Simulation summary

The (110) facet of tetragonal Ag$_2$AlBSe$_4$ (space group I$\bar{4}$) (terminated by Se over AgB and, on the other side, terminated by Se over AgAl) was studied in DFT-r2SCAN, where its average surface energy of the two slab faces equals 0.33 J/m2 and its azimuthally averaged mean surface stress (tensile > 0) equals 0.8 N/m.